Computed values

Cu2GeO3 (#9) by DFT-r2SCAN -> incompressibility 81 GPa
HfTa4Mo5 (R-3m) by DFT-r2SCAN -> incompressibility 222 GPa
PrPt4In (#216) by DFT-r2SCAN -> incompressibility 167 GPa
Y15CoSe16S16 (P1) by DFT-r2SCAN -> incompressibility 44 GPa